First-principles data

Q: What does BEEF-vdW give for a neutral N-site vacancy (site 3 of 3) in Hf5TiN5 (space group C2/m) (supercell size: 33 atoms, reference: pure elements) (remark: doubtful: it includes the strain energy of another functional's geometry)?
A: The formation enthalpy is 3.45 eV.

Task: estimate the WC result for Zr3Ga7(100) (space group C2/m) (15.0 Å thick film).
Answer: work function 3.73 eV

Task: estimate the BLYP result for Hf5Mn4Ga (space group P4/mmm).
Answer: DOS within ~0.2 eV of EF 1.003 states/eV per atom, spin polarisation of the electronic states near the Fermi level -58.84 % and max. atomic spin moment ms 1.290 μB

Q: What does r²SCAN give for W3As5Br (space group C2/m) (near pair)?
A: The shortest Br–Br distance is 2.786 Å.

Q: What does SevenNet-0 (machine-learned potential) give for Hf4InBi (space group Cmmm) (remark: doubtful: it relaxed to a cell whose proportions differ from the given one's by over 8%)?
A: The average volume per atom is 22.7 Å^3/atom.

Q: What does GGA-PBEsol give for a (101)-oriented slab of Ti4SiBi2 (thickness: approx. 9 Å, indexing: ordered cell, substitution: Zr for outermost Ti)?
A: The theoretical band gap is 0.00 eV.

Q: What does HSE03 give for GaVO4(110) (space group Cmcm) (13.8 Å thick film)?
A: The CBM depth below vacuum is 3.41 eV.

Q: What does HISS+SOC give for SrOs2O6(10-11) (space group P-31m) (6.8 Å thick film)?
A: The CBM depth below vacuum is 4.02 eV.

Q: What does GGA-PBEsol give for Sc substituting for Ta (12-fold site) in Ta3B2 (space group P4/mbm) (1 in 18)?
A: The DOS within ~0.4 eV of EF is 0.349 states/eV per atom.

Q: What does r²SCAN give for the (001) surface of Mg2La3In4 (space group C2/m) (17.2 Å film)?
A: The DOS within ~0.2 eV of EF is 0.609 states/eV per atom.

Task: estimate the optB86b-vdW result for vanadium incorporated on the Ti sublattice in Ti2AlC MAX phase (space group P63/mmc) (1-in-16 replacement).
Answer: DOS within ~0.4 eV of EF 0.410 states/eV per atom

Q: What does GGA-PBEsol give for Ruddlesden–Popper K2NiF4(001) (19.4 Å thick film) (remark: not the ground state)?
A: The γ_surf is 0.19 J m-2.

Task: estimate the GGA-PBEsol result for TiCo2Al3 (space group P4/mmm).
Answer: average volume per atom 12.7 Å^3/atom

Q: What does HISS give for a neutral Si-site vacancy (site 1 of 2) in RuCoNi2Si8 (space group I4/mmm) (24-atom supercell)?
A: The DOS within ~0.4 eV of EF is 0.234 states/eV per atom.

Task: estimate the r²SCAN result for Ti4ZnAl11 (space group P4mm).
Answer: cell parameter a 3.884 Å and lattice parameter c 16.42 Å

Q: What does HSE give for neutral O at an interstitial site in MgNiZn11 (space group P-1) (26-atom supercell)?
A: The DOS within ~0.4 eV of EF is 0.233 states/eV per atom.

Task: estimate the HSE result for LuLaO2 (space group R-3m).
Answer: theoretical band gap 0.00 eV

Q: What does r²SCAN give for Sn incorporated on the Si sublattice in Mn5Si3 (space group P63/mcm) (1-in-12 replacement)?
A: The cell parameter a is 7.033 Å, the lattice parameter c is 4.873 Å, the mean dopant-site bond length (CN = 11) is 2.674 Å and the change in average atomic volume is 19.54 %.

Task: estimate the r²SCAN result for Ga incorporated on the Sn sublattice in La3Pd2NiSn3 (space group P31m) (1-in-9 replacement).
Answer: substitutional energy 0.27 eV

Task: estimate the r2SCAN+SOC result for a neutral B interstitial in MgTi2Rh3 (space group P4/mmm) (24-atom cell).
Answer: DOS within ~0.4 eV of EF 0.566 states/eV per atom

Task: estimate the HSE result for Fe incorporated on the Cu sublattice in kapellasite (H6Cu3ZnO6Cl2) (1-in-6 replacement) (remark: doubtful).
Answer: theoretical max. energy gap near EF 1.534 eV

Task: estimate the r2SCAN+SOC result for CaLa2Ru(100) (space group C2/m) (18.8 Å thick film).
Answer: work function 2.70 eV

Q: What does HSE give for CoPtCu3 (space group Cm)?
A: The magnetic moment per atom is 0.43 μB/atom.

Task: estimate the MS0 result for Ge incorporated on the P sublattice (8-fold site) in Sr3Cd2P4 (space group C2/m) (1-in-16 replacement) (remark: doubtful: it includes the strain energy of another functional's geometry).
Answer: substitutional energy 1.18 eV

Task: estimate the SOGGA result for C substituting for Ge in HfTi9Ge6 (space group P312) (1 in 12) (remark: doubtful: it includes the strain energy of another functional's geometry).
Answer: substitutional energy 2.15 eV

Q: What does rev-vdW-DF2 give for TiPtCuAl (space group F-43m)?
A: The DOS within ~0.4 eV of EF is 0.432 states/eV per atom.

Q: What does optB88-vdW give for the (11-20) surface of TaMo2C (space group P63/mmc) (6.0 Å film) (remark: doubtful: it includes the strain energy of another functional's geometry)?
A: The γ_surf is 2.85 J m-2.

Q: What does HSE give for a sheet of ZnMoO4 (space group C2/c) (2 layers)?
A: The theoretical Eg^dir is 4.353 eV.
In the lab, bulk ZnMoO4 (wolframite, P2/c) shows a band gap of 3.22 eV.

Task: estimate the optPBE-vdW result for Pt2AuTe3 (space group P-3m1).
Answer: DOS within ~0.4 eV of EF 0.402 states/eV per atom

Task: estimate the SevenNet-l3i5+D3(BJ) (machine-learned potential) result for Ba2HgAsBi (space group Cmc21).
Answer: lowest optical-branch frequency at the BZ center (negative for an imaginary mode) 18.05 cm-1

Task: estimate the HSE result for Zn2Ga3Al3(010) (space group Immm) (9.9 Å thick film) (remark: doubtful: it includes the strain energy of another functional's geometry).
Answer: γ_surf 0.73 J m-2

Task: estimate the GGA-PBEsol result for Mg2Zn3S5(100) (space group I-4m2) (3.9 Å thick film).
Answer: theoretical Eg^dir 2.980 eV